Relaxed structures from a DFT study of these cases:
- H2 adsorbed on amorphous TiO2 with 4.1 OH per nm², carrying the product of O-H* + Ru(acac)3 → O-Ru(acac)2* + Hacac
- the reaction Ru(acac)2* + H2 → RuH(acac)* + Hacac on amorphous TiO2 with 4.1 OH per nm², carrying the product of O-H* + Ru(acac)3 → O-Ru(acac)2* + Hacac

They can include metastable forms and reference structures, such as a clean host or a free molecule. Learned potentials proposed many of the starting structures, and made any amorphous part.

A slab (C10H19O79RuTi36, net moment 1 μB), relaxed in r2SCAN+rVV10 with the first 47 atoms held:
145
Lattice="13 0 0 -6.5 11.2583 0 0 0 32.5" pbc="T T F"
O 7.145 3.862 6
O -3.152 5.491 6.403
O 4.19 3.112 6.476
O 3.922 0.177 6.751
Ti 8.773 4.061 6.781
O -2.293 8.465 6.923
O 9.6 2.466 7.042
Ti 5.65 3.967 7.069
Ti -2.344 6.75 7.476
Ti 3.905 1.723 7.724
O 5.365 5.664 7.66
Ti -2.189 10.043 7.885
O -0.652 6.258 7.987
Ti 9.406 1.253 8.396
O 8.118 4.448 8.43
O 4.618 8.38 8.356
O 4.009 11.092 8.418
O 5.609 2.754 8.466
O 7.615 0.843 8.588
O 2.293 1.978 8.579
O -0.467 9.516 8.633
O -3.709 9.711 8.83
Ti 5.281 6.845 9.042
O 4.681 0.531 9.054
O -3.212 6.684 9.059
O 7.301 7.459 9.077
O 1.489 4.777 9.332
O 6.505 10.214 9.358
Ti 4.756 9.804 9.48
Ti 6.247 1.338 9.596
Ti 8.244 5.801 9.605
Ti 0.102 5.889 9.558
Ti -5.104 9.102 9.731
O 9.808 2.031 9.945
O 3.756 6.204 9.909
Ti 1.299 1.832 10.098
Ti 0.307 9.35 10.187
O 2.165 9.78 10.227
O -0.526 1.768 10.281
O 6.402 5.481 10.282
O 0.693 7.411 10.531
Ti 2.87 4.807 10.566
O -1.097 5.112 10.661
O 4.293 3.589 10.766
O 5.373 8.192 10.752
O -0.17 11.157 10.923
O 1.778 0.325 10.963
O 6.779 2.566 11.084
Ti 10.987 1.427 11.198
O 8.896 5.028 11.151
O 1.806 3.082 11.34
O -1.39 8.978 11.261
O 4.395 10.727 11.277
Ti 5.809 4.253 11.439
O -4.395 8.766 11.429
Ti -2.459 4.955 11.831
Ti 2.668 10.11 11.95
O 10.701 3.064 12.15
O 1.962 5.513 12.095
O 8.782 0.709 12.154
Ti 1.489 7.293 12.315
Ti -2.828 8.587 12.321
O 4.688 5.589 12.365
Ti 5.06 7.507 12.356
O 3.119 8.123 12.373
O 0.941 9.334 12.414
O -2.479 6.764 12.519
Ti 2.154 0.094 12.729
Ti 7.452 1.8 12.675
Ti -0.744 10.373 12.67
O -2.703 10.615 12.729
O 6.784 7.005 12.986
O 11.919 1.208 13.091
Ti 1.862 3.398 13.202
O 6.322 3.894 13.324
O 5.437 9.004 13.444
O 6.281 0.705 13.497
O 2.137 1.656 13.595
O -5.598 10.358 13.607
O -2.252 4.76 13.802
Ti -1.457 3.029 13.882
O 0.491 6.846 13.864
O -1.166 9.099 13.927
Ti 5.412 10.825 13.907
O 0.257 3.716 13.952
H 0.265 5.904 13.952
O -3.815 8.195 14.039
Ti 7.302 8.394 13.988
O 3.494 10.532 14.038
O 8.363 2.574 14.136
O 3.257 4.024 14.195
Ti 4.782 4.943 14.183
Ti -3.05 6.435 14.394
O 4.4 6.683 14.684
O 8.414 5.623 14.951
H 7.088 0.362 15.076
Ti 7.45 4.118 15.051
O 1.416 8.954 15.289
O 10.801 2.432 15.388
Ti -0.336 8.299 15.409
O -1.865 6.894 15.623
Ti 2.717 10.079 15.648
O 7.866 0.358 15.663
O 5.835 4.585 15.701
O 6.716 8.202 15.692
O 5.792 11.114 15.667
Ti 9.074 1.881 15.804
H 2.24 5.874 15.855
Ti 5.03 7.594 16.14
H 6.29 10.393 16.084
O 8.193 3.221 16.544
O 3.951 8.976 16.481
H 2.299 4.311 16.71
O 9.873 0.385 16.836
H 10.846 0.355 16.801
C 2.06 5.368 16.805
O -0.979 9.163 16.758
O 0.263 6.832 17.105
C 0.654 5.6 17.229
H 5.46 5.641 17.39
H 2.734 5.821 17.539
O 5.12 6.526 17.602
Ru -1.606 7.404 17.574
C -0.12 4.564 17.734
H 0.363 3.596 17.765
O -3.461 8.043 17.859
C -1.454 4.593 18.187
O -2.223 5.608 18.211
H 7.354 9.31 18.25
H 11.406 2.445 18.291
H 9.866 3.328 18.523
C 10.937 3.33 18.719
H 6.999 7.658 18.719
C -3.975 8.244 19.006
C 7.561 8.55 19.006
O -1.061 7.848 19.402
H 11.077 3.299 19.803
H 7.213 8.892 19.978
C -3.265 8.225 20.219
C -1.891 8.068 20.36
H -3.828 8.433 21.117
C -1.242 8.196 21.704
H -0.53 9.023 21.684
H -0.673 7.29 21.919
H -1.97 8.366 22.494

A slab (C10H21O79RuTi36, net moment 1 μB), relaxed in r2SCAN+rVV10 with the first 47 atoms held:
147
Lattice="13 0 0 -6.5 11.2583 0 0 0 32.5" pbc="T T F"
O 7.145 3.862 6
O -3.152 5.491 6.403
O 4.19 3.112 6.476
O 3.922 0.177 6.751
Ti 8.773 4.061 6.781
O -2.293 8.465 6.923
O 9.6 2.466 7.042
Ti 5.65 3.967 7.069
Ti -2.344 6.75 7.476
Ti 3.905 1.723 7.724
O 5.365 5.664 7.66
Ti -2.189 10.043 7.885
O -0.652 6.258 7.987
Ti 9.406 1.253 8.396
O 8.118 4.448 8.43
O 4.618 8.38 8.356
O 4.009 11.092 8.418
O 5.609 2.754 8.466
O 7.615 0.843 8.588
O 2.293 1.978 8.579
O -0.467 9.516 8.633
O -3.709 9.711 8.83
Ti 5.281 6.845 9.042
O 4.681 0.531 9.054
O -3.212 6.684 9.059
O 7.301 7.459 9.077
O 1.489 4.777 9.332
O 6.505 10.214 9.358
Ti 4.756 9.804 9.48
Ti 6.247 1.338 9.596
Ti 8.244 5.801 9.605
Ti 0.102 5.889 9.558
Ti -5.104 9.102 9.731
O 9.808 2.031 9.945
O 3.756 6.204 9.909
Ti 1.299 1.832 10.098
Ti 0.307 9.35 10.187
O 2.165 9.78 10.227
O -0.526 1.768 10.281
O 6.402 5.481 10.282
O 0.693 7.411 10.531
Ti 2.87 4.807 10.566
O -1.097 5.112 10.661
O 4.293 3.589 10.766
O 5.373 8.192 10.752
O -0.17 11.157 10.923
O 1.778 0.325 10.963
O 6.779 2.565 11.084
Ti 10.987 1.426 11.198
O 8.894 5.025 11.15
O 1.807 3.082 11.34
O -1.394 8.98 11.252
O 4.392 10.725 11.279
Ti 5.809 4.253 11.439
O -4.395 8.772 11.43
Ti -2.46 4.954 11.829
Ti 2.667 10.107 11.95
O 10.702 3.064 12.148
O 1.965 5.515 12.095
O 8.783 0.706 12.158
Ti 1.488 7.293 12.313
Ti -2.824 8.588 12.32
O 4.692 5.59 12.365
Ti 5.062 7.51 12.358
O 3.118 8.126 12.374
O 0.936 9.333 12.408
O -2.484 6.764 12.514
Ti 2.152 0.093 12.729
Ti 7.454 1.799 12.676
Ti -0.746 10.379 12.663
O -2.701 10.622 12.727
O 6.786 7.012 12.983
O 11.916 1.206 13.093
Ti 1.864 3.396 13.201
O 6.325 3.894 13.324
O 5.433 9.007 13.448
O 6.282 0.704 13.498
O 2.135 1.654 13.596
O -5.598 10.36 13.611
O -2.249 4.763 13.797
Ti -1.453 3.03 13.879
O 0.26 3.72 13.95
H 0.261 5.892 13.943
O 0.484 6.835 13.856
O -1.176 9.09 13.911
Ti 5.4 10.826 13.92
O -3.814 8.195 14.04
Ti 7.304 8.4 13.987
O 8.365 2.574 14.134
O 3.492 10.541 14.068
O 3.262 4.021 14.192
Ti 4.786 4.941 14.181
Ti -3.05 6.435 14.391
O 4.405 6.682 14.682
O 8.416 5.622 14.95
H 7.086 0.366 15.084
Ti 7.453 4.116 15.051
O 1.415 8.948 15.246
O 10.804 2.442 15.386
Ti -0.333 8.29 15.379
O -1.861 6.893 15.619
O 7.862 0.362 15.673
O 5.838 4.584 15.701
O 6.722 8.204 15.691
Ti 2.7 10.072 15.676
O 5.805 11.126 15.675
Ti 9.08 1.88 15.802
H 2.256 5.861 15.851
Ti 5.037 7.594 16.136
H 6.313 10.413 16.091
O 8.197 3.22 16.542
O 3.957 8.974 16.479
H 2.307 4.299 16.708
O -0.943 9.163 16.744
O 9.894 0.401 16.831
H 10.867 0.369 16.766
C 2.072 5.356 16.801
O 0.28 6.827 17.092
C 0.666 5.594 17.221
H 5.467 5.644 17.39
H 2.745 5.808 17.537
O 5.129 6.53 17.601
Ru -1.584 7.409 17.564
C -0.112 4.563 17.729
H 0.366 3.593 17.761
H 1.204 9.686 17.849
O -3.436 8.054 17.853
H 1.888 9.801 18.134
C -1.446 4.598 18.183
O -2.209 5.619 18.208
H 11.403 2.452 18.291
H 7.379 9.326 18.262
H 9.868 3.342 18.519
C 10.94 3.34 18.716
H 7.03 7.664 18.699
C -3.948 8.253 19.002
C 7.587 8.554 19.004
O -1.031 7.861 19.389
H 11.078 3.31 19.801
H 7.236 8.876 19.981
C -3.233 8.239 20.212
C -1.858 8.086 20.349
H -3.794 8.449 21.112
C -1.204 8.223 21.69
H -0.49 9.048 21.659
H -0.636 7.318 21.91
H -1.928 8.401 22.481

A slab (C10H21O79RuTi36, net moment 1 μB), relaxed in r2SCAN+rVV10 with the first 47 atoms held:
147
Lattice="13 0 0 -6.5 11.2583 0 0 0 32.5" pbc="T T F"
O 7.145 3.862 6
O -3.152 5.491 6.403
O 4.19 3.112 6.476
O 3.922 0.177 6.751
Ti 8.773 4.061 6.781
O -2.293 8.465 6.923
O 9.6 2.466 7.042
Ti 5.65 3.967 7.069
Ti -2.344 6.75 7.476
Ti 3.905 1.723 7.724
O 5.365 5.664 7.66
Ti -2.189 10.043 7.885
O -0.652 6.258 7.987
Ti 9.406 1.253 8.396
O 8.118 4.448 8.43
O 4.618 8.38 8.356
O 4.009 11.092 8.418
O 5.609 2.754 8.466
O 7.615 0.843 8.588
O 2.293 1.978 8.579
O -0.467 9.516 8.633
O -3.709 9.711 8.83
Ti 5.281 6.845 9.042
O 4.681 0.531 9.054
O -3.212 6.684 9.059
O 7.301 7.459 9.077
O 1.489 4.777 9.332
O 6.505 10.214 9.358
Ti 4.756 9.804 9.48
Ti 6.247 1.338 9.596
Ti 8.244 5.801 9.605
Ti 0.102 5.889 9.558
Ti -5.104 9.102 9.731
O 9.808 2.031 9.945
O 3.756 6.204 9.909
Ti 1.299 1.832 10.098
Ti 0.307 9.35 10.187
O 2.165 9.78 10.227
O -0.526 1.768 10.281
O 6.402 5.481 10.282
O 0.693 7.411 10.531
Ti 2.87 4.807 10.566
O -1.097 5.112 10.661
O 4.293 3.589 10.766
O 5.373 8.192 10.752
O -0.17 11.157 10.923
O 1.778 0.325 10.963
O 6.779 2.565 11.084
Ti 10.987 1.427 11.198
O 8.894 5.026 11.151
O 1.807 3.082 11.34
O -1.394 8.98 11.252
O 4.392 10.726 11.279
Ti 5.809 4.254 11.439
O -4.395 8.772 11.43
Ti -2.46 4.955 11.829
Ti 2.667 10.107 11.95
O 10.701 3.064 12.148
O 1.965 5.515 12.095
O 8.782 0.706 12.158
Ti 1.489 7.293 12.313
Ti -2.825 8.588 12.32
O 4.692 5.59 12.366
Ti 5.062 7.51 12.357
O 3.118 8.126 12.374
O 0.936 9.333 12.408
O -2.484 6.764 12.514
Ti 2.152 0.093 12.729
Ti 7.454 1.8 12.676
Ti -0.746 10.379 12.663
O -2.701 10.621 12.727
O 6.786 7.012 12.983
O 11.917 1.206 13.093
Ti 1.865 3.396 13.202
O 6.324 3.894 13.324
O 5.433 9.007 13.447
O 6.282 0.704 13.498
O 2.136 1.655 13.596
O -5.598 10.36 13.61
O -2.247 4.764 13.797
Ti -1.453 3.03 13.879
H 0.26 5.892 13.942
O 0.484 6.835 13.856
O -1.176 9.089 13.911
Ti 5.4 10.826 13.919
O 0.26 3.719 13.95
O -3.814 8.195 14.04
Ti 7.304 8.4 13.986
O 8.366 2.574 14.134
O 3.493 10.541 14.067
O 3.261 4.021 14.193
Ti 4.785 4.942 14.182
Ti -3.05 6.435 14.391
O 4.404 6.682 14.684
O 8.417 5.622 14.949
H 7.086 0.365 15.084
Ti 7.453 4.117 15.051
O 1.416 8.948 15.247
O 10.805 2.443 15.386
Ti -0.333 8.291 15.38
O -1.861 6.894 15.62
O 7.863 0.362 15.672
O 5.839 4.585 15.702
O 6.722 8.203 15.691
Ti 2.7 10.072 15.676
O 5.805 11.127 15.674
Ti 9.08 1.881 15.802
H 2.25 5.86 15.851
Ti 5.038 7.594 16.138
H 6.313 10.414 16.09
O 8.197 3.22 16.542
O 3.958 8.975 16.479
H 2.299 4.299 16.71
O -0.944 9.169 16.741
O 9.895 0.401 16.83
H 10.867 0.37 16.766
C 2.066 5.357 16.803
O 0.277 6.832 17.094
C 0.661 5.598 17.224
H 5.468 5.645 17.395
H 2.742 5.809 17.536
O 5.128 6.531 17.604
Ru -1.587 7.417 17.562
C -0.119 4.569 17.732
H 0.357 3.598 17.765
O -3.439 8.063 17.844
H 1.211 9.683 17.846
H 1.892 9.809 18.131
C -1.453 4.608 18.186
O -2.215 5.629 18.209
H 7.364 9.288 18.185
H 11.394 2.461 18.299
H 9.859 3.353 18.52
C 10.93 3.351 18.721
H 7.022 7.669 18.761
C -3.952 8.28 18.989
C 7.582 8.581 18.986
O -1.038 7.877 19.386
H 11.064 3.324 19.806
H 7.243 8.98 19.939
C -3.24 8.278 20.2
C -1.866 8.119 20.342
H -3.801 8.504 21.096
H -0.485 9.078 21.64
C -1.214 8.266 21.682
H -0.663 7.355 21.92
H -1.937 8.47 22.467

A slab (C10H19O79RuTi36, net moment 1 μB), relaxed in r2SCAN+rVV10 with the first 47 atoms held:
145
Lattice="13 0 0 -6.5 11.2583 0 0 0 32.5" pbc="T T F"
O 7.145 3.862 6
O -3.152 5.491 6.403
O 4.19 3.112 6.476
O 3.922 0.177 6.751
Ti 8.773 4.061 6.781
O -2.293 8.465 6.923
O 9.6 2.466 7.042
Ti 5.65 3.967 7.069
Ti -2.344 6.75 7.476
Ti 3.905 1.723 7.724
O 5.365 5.664 7.66
Ti -2.189 10.043 7.885
O -0.652 6.258 7.987
Ti 9.406 1.253 8.396
O 8.118 4.448 8.43
O 4.618 8.38 8.356
O 4.009 11.092 8.418
O 5.609 2.754 8.466
O 7.615 0.843 8.588
O 2.293 1.978 8.579
O -0.467 9.516 8.633
O -3.709 9.711 8.83
Ti 5.281 6.845 9.042
O 4.681 0.531 9.054
O -3.212 6.684 9.059
O 7.301 7.459 9.077
O 1.489 4.777 9.332
O 6.505 10.214 9.358
Ti 4.756 9.804 9.48
Ti 6.247 1.338 9.596
Ti 8.244 5.801 9.605
Ti 0.102 5.889 9.558
Ti -5.104 9.102 9.731
O 9.808 2.031 9.945
O 3.756 6.204 9.909
Ti 1.299 1.832 10.098
Ti 0.307 9.35 10.187
O 2.165 9.78 10.227
O -0.526 1.768 10.281
O 6.402 5.481 10.282
O 0.693 7.411 10.531
Ti 2.87 4.807 10.566
O -1.097 5.112 10.661
O 4.293 3.589 10.766
O 5.373 8.192 10.752
O -0.17 11.157 10.923
O 1.778 0.325 10.963
O 6.778 2.566 11.084
Ti 10.987 1.428 11.198
O 8.896 5.027 11.151
O 1.806 3.081 11.34
O -1.391 8.979 11.258
O 4.395 10.727 11.278
Ti 5.809 4.253 11.439
O -4.394 8.769 11.429
Ti -2.459 4.955 11.831
Ti 2.668 10.109 11.95
O 10.702 3.064 12.15
O 1.962 5.513 12.095
O 8.782 0.709 12.154
Ti 1.488 7.292 12.314
Ti -2.826 8.587 12.322
O 4.688 5.588 12.365
Ti 5.059 7.507 12.355
O 3.119 8.123 12.372
O 0.94 9.334 12.413
O -2.481 6.764 12.518
Ti 2.153 0.093 12.728
Ti 7.453 1.799 12.675
Ti -0.744 10.373 12.668
O -2.703 10.618 12.729
O 6.784 7.006 12.986
O 11.919 1.208 13.092
Ti 1.861 3.397 13.201
O 6.322 3.895 13.325
O 5.435 9.003 13.445
O 6.281 0.703 13.498
O 2.135 1.655 13.595
O -5.599 10.358 13.607
O -2.252 4.761 13.802
Ti -1.457 3.029 13.882
O 0.491 6.845 13.863
O -1.171 9.093 13.92
Ti 5.411 10.825 13.907
O 0.257 3.716 13.952
H 0.266 5.903 13.951
O -3.817 8.194 14.04
Ti 7.301 8.394 13.988
O 3.493 10.533 14.038
O 8.363 2.574 14.136
O 3.257 4.022 14.195
Ti 4.781 4.942 14.182
Ti -3.051 6.435 14.394
O 4.399 6.683 14.683
Ti 7.449 4.118 15.05
O 8.413 5.623 14.951
H 7.086 0.363 15.079
O 1.409 8.959 15.286
O 10.801 2.433 15.388
Ti -0.341 8.301 15.407
O -1.867 6.893 15.624
Ti 2.714 10.08 15.648
O 7.865 0.36 15.665
O 5.835 4.586 15.701
O 6.713 8.202 15.692
O 5.791 11.113 15.667
Ti 9.073 1.882 15.804
H 2.231 5.887 15.847
Ti 5.027 7.594 16.139
H 6.29 10.393 16.084
O 8.192 3.222 16.543
O 3.945 8.975 16.48
H 2.285 4.32 16.694
O -0.989 9.174 16.748
O 9.873 0.385 16.835
H 10.846 0.355 16.799
C 2.051 5.377 16.795
O 0.259 6.846 17.105
C 0.647 5.612 17.222
H 5.458 5.642 17.39
H 2.727 5.824 17.53
O 5.116 6.527 17.602
Ru -1.612 7.418 17.571
H 0.351 3.607 17.749
C -0.129 4.576 17.724
O -3.468 8.056 17.855
C -1.462 4.606 18.183
O -2.227 5.624 18.215
H 7.343 9.31 18.232
H 11.399 2.459 18.285
H 9.859 3.341 18.513
C 10.929 3.343 18.712
H 6.995 7.665 18.728
C -3.981 8.264 19.001
C 7.554 8.564 19
O -1.066 7.872 19.396
H 11.066 3.311 19.797
H 7.207 8.92 19.968
C -3.269 8.256 20.213
C -1.895 8.101 20.354
H -3.831 8.471 21.111
C -1.244 8.239 21.695
H -0.528 9.063 21.665
H -0.678 7.333 21.919
H -1.969 8.42 22.484

A slab (C10H19O79RuTi36, net moment 1 μB), relaxed in r2SCAN+rVV10 with the first 47 atoms held:
145
Lattice="13 0 0 -6.5 11.2583 0 0 0 32.5" pbc="T T F"
O 7.145 3.862 6
O -3.152 5.491 6.403
O 4.19 3.112 6.476
O 3.922 0.177 6.751
Ti 8.773 4.061 6.781
O -2.293 8.465 6.923
O 9.6 2.466 7.042
Ti 5.65 3.967 7.069
Ti -2.344 6.75 7.476
Ti 3.905 1.723 7.724
O 5.365 5.664 7.66
Ti -2.189 10.043 7.885
O -0.652 6.258 7.987
Ti 9.406 1.253 8.396
O 8.118 4.448 8.43
O 4.618 8.38 8.356
O 4.009 11.092 8.418
O 5.609 2.754 8.466
O 7.615 0.843 8.588
O 2.293 1.978 8.579
O -0.467 9.516 8.633
O -3.709 9.711 8.83
Ti 5.281 6.845 9.042
O 4.681 0.531 9.054
O -3.212 6.684 9.059
O 7.301 7.459 9.077
O 1.489 4.777 9.332
O 6.505 10.214 9.358
Ti 4.756 9.804 9.48
Ti 6.247 1.338 9.596
Ti 8.244 5.801 9.605
Ti 0.102 5.889 9.558
Ti -5.104 9.102 9.731
O 9.808 2.031 9.945
O 3.756 6.204 9.909
Ti 1.299 1.832 10.098
Ti 0.307 9.35 10.187
O 2.165 9.78 10.227
O -0.526 1.768 10.281
O 6.402 5.481 10.282
O 0.693 7.411 10.531
Ti 2.87 4.807 10.566
O -1.097 5.112 10.661
O 4.293 3.589 10.766
O 5.373 8.192 10.752
O -0.17 11.157 10.923
O 1.778 0.325 10.963
O 6.778 2.566 11.084
Ti 10.987 1.428 11.198
O 8.896 5.027 11.151
O 1.807 3.081 11.34
O -1.391 8.978 11.258
O 4.395 10.727 11.278
Ti 5.809 4.253 11.439
O -4.395 8.768 11.429
Ti -2.459 4.955 11.831
Ti 2.668 10.109 11.95
O 1.962 5.514 12.095
O 8.782 0.709 12.154
O 10.701 3.064 12.15
Ti 1.488 7.293 12.315
Ti -2.826 8.587 12.321
O 4.688 5.588 12.365
Ti 5.06 7.507 12.355
O 3.119 8.123 12.372
O 0.94 9.334 12.413
O -2.481 6.764 12.518
Ti 2.154 0.093 12.728
Ti 7.452 1.798 12.675
Ti -0.744 10.373 12.668
O -2.703 10.617 12.728
O 6.784 7.006 12.986
O 11.92 1.208 13.091
Ti 1.862 3.397 13.202
O 6.322 3.894 13.325
O 5.435 9.003 13.445
O 6.281 0.703 13.498
O 2.137 1.654 13.595
O -5.599 10.358 13.607
O -2.25 4.761 13.801
Ti -1.456 3.029 13.882
O 0.49 6.845 13.863
O -1.17 9.094 13.921
Ti 5.411 10.825 13.906
O 0.258 3.715 13.952
H 0.265 5.903 13.951
O -3.817 8.195 14.039
Ti 7.301 8.394 13.988
O 3.493 10.533 14.038
O 8.362 2.573 14.136
O 3.257 4.022 14.196
Ti 4.782 4.942 14.182
Ti -3.052 6.435 14.393
O 4.4 6.683 14.683
O 8.413 5.623 14.95
H 7.086 0.363 15.079
Ti 7.449 4.118 15.05
O 1.41 8.958 15.285
O 10.801 2.433 15.388
Ti -0.339 8.3 15.406
O -1.869 6.895 15.623
Ti 2.714 10.08 15.648
O 7.865 0.359 15.666
O 5.835 4.585 15.702
O 6.713 8.203 15.693
O 5.792 11.113 15.667
Ti 9.074 1.882 15.804
H 2.236 5.879 15.851
Ti 5.027 7.594 16.139
H 6.292 10.393 16.082
O 8.193 3.222 16.543
O 3.945 8.975 16.48
H 2.293 4.318 16.709
O 9.874 0.385 16.835
H 10.848 0.353 16.798
C 2.054 5.374 16.802
O -0.986 9.17 16.751
O 0.258 6.84 17.101
C 0.648 5.607 17.224
H 5.458 5.642 17.39
H 2.727 5.829 17.536
O 5.117 6.527 17.601
Ru -1.611 7.414 17.572
C -0.127 4.572 17.727
H 0.353 3.604 17.757
O -3.465 8.053 17.861
C -1.462 4.602 18.182
O -2.228 5.618 18.21
H 11.383 2.456 18.266
H 7.346 9.315 18.26
H 9.856 3.347 18.543
C 10.932 3.339 18.715
H 7 7.659 18.722
C -3.977 8.253 19.009
C 7.557 8.553 19.012
O -1.061 7.857 19.399
H -1.902 3.293 19.795
H 7.21 8.889 19.986
C -3.264 8.237 20.22
C -1.889 8.08 20.358
H -3.825 8.446 21.12
C -1.237 8.209 21.7
H -0.512 9.024 21.672
H -0.682 7.295 21.922
H -1.961 8.395 22.49

A slab (C5H13O77RuTi36, net moment 1 μB), relaxed in r2SCAN+rVV10 with the first 47 atoms held:
132
Lattice="13 0 0 -6.5 11.2583 0 0 0 32.5" pbc="T T F"
O 7.145 3.862 6
O -3.152 5.491 6.403
O 4.19 3.112 6.476
O 3.922 0.177 6.751
Ti 8.773 4.061 6.781
O -2.293 8.465 6.923
O 9.6 2.466 7.042
Ti 5.65 3.967 7.069
Ti -2.344 6.75 7.476
Ti 3.905 1.723 7.724
O 5.365 5.664 7.66
Ti -2.189 10.043 7.885
O -0.652 6.258 7.987
Ti 9.406 1.253 8.396
O 8.118 4.448 8.43
O 4.618 8.38 8.356
O 4.009 11.092 8.418
O 5.609 2.754 8.466
O 7.615 0.843 8.588
O 2.293 1.978 8.579
O -0.467 9.516 8.633
O -3.709 9.711 8.83
Ti 5.281 6.845 9.042
O 4.681 0.531 9.054
O -3.212 6.684 9.059
O 7.301 7.459 9.077
O 1.489 4.777 9.332
O 6.505 10.214 9.358
Ti 4.756 9.804 9.48
Ti 6.247 1.338 9.596
Ti 8.244 5.801 9.605
Ti 0.102 5.889 9.558
Ti -5.104 9.102 9.731
O 9.808 2.031 9.945
O 3.756 6.204 9.909
Ti 1.299 1.832 10.098
Ti 0.307 9.35 10.187
O 2.165 9.78 10.227
O -0.526 1.768 10.281
O 6.402 5.481 10.282
O 0.693 7.411 10.531
Ti 2.87 4.807 10.566
O -1.097 5.112 10.661
O 4.293 3.589 10.766
O 5.373 8.192 10.752
O -0.17 11.157 10.923
O 1.778 0.325 10.963
O 6.776 2.573 11.081
Ti 10.99 1.424 11.193
O 8.895 5.037 11.156
O 1.806 3.082 11.344
O -1.384 8.976 11.288
O 4.39 10.724 11.271
Ti 5.804 4.261 11.447
O -4.394 8.743 11.427
Ti -2.46 4.955 11.832
Ti 2.669 10.124 11.947
O 10.706 3.054 12.138
O 1.965 5.52 12.095
O 8.777 0.711 12.158
Ti 1.514 7.3 12.287
Ti -2.842 8.574 12.332
O 4.682 5.6 12.366
Ti 5.076 7.515 12.364
O 3.131 8.136 12.357
O 0.935 9.329 12.415
O -2.447 6.763 12.531
Ti 2.158 0.104 12.732
Ti 7.446 1.813 12.673
Ti -0.753 10.378 12.668
O -2.708 10.61 12.724
O 6.795 6.995 12.997
O 11.959 1.202 13.076
Ti 1.865 3.403 13.213
O 6.304 3.9 13.329
O 5.469 9.009 13.45
O 6.27 0.718 13.486
O 2.157 1.662 13.604
O -5.563 10.349 13.631
O -2.266 4.734 13.785
O 0.476 6.839 13.833
Ti -1.456 3.02 13.869
O 0.254 3.717 13.946
Ti 5.459 10.834 13.916
H 0.288 5.893 13.964
Ti 7.317 8.371 14.014
O -1.169 9.169 14.008
O 3.539 10.557 14.026
O 8.35 2.587 14.13
O -3.791 8.185 14.06
O 3.23 4.057 14.227
Ti 4.764 4.966 14.194
Ti -2.995 6.419 14.422
O 4.383 6.715 14.667
H 7.116 0.355 15.012
O 8.449 5.613 14.973
Ti 7.448 4.139 15.052
O 1.512 8.939 15.17
Ti -0.183 8.226 15.276
O 10.785 2.401 15.354
O 7.874 0.341 15.627
O -1.759 6.75 15.611
Ti 2.77 10.096 15.624
O 5.839 4.646 15.697
O 6.723 8.146 15.708
O 5.817 11.138 15.677
Ti 9.059 1.886 15.796
H 6.295 10.429 16.133
Ti 5.017 7.574 16.154
H 0.646 6.215 16.304
O 8.175 3.22 16.538
O 3.991 9.006 16.465
O 9.857 0.395 16.842
H 10.83 0.39 16.85
O -0.54 8.543 16.977
H -0.385 2.048 17.239
Ru -0.525 6.607 17.233
O -0.828 4.658 17.51
H 5.342 5.636 17.474
O 4.98 6.523 17.625
C -0.56 2.445 18.242
C -0.158 3.886 18.283
H 11.368 2.364 18.436
O 0.742 6.642 18.726
H -0.013 1.851 18.971
C 0.879 4.306 19.119
C 1.277 5.631 19.308
H 3.272 6.253 19.616
H 1.393 3.548 19.692
C 2.406 5.973 20.225
H 2.142 6.838 20.833
H 2.678 5.136 20.865
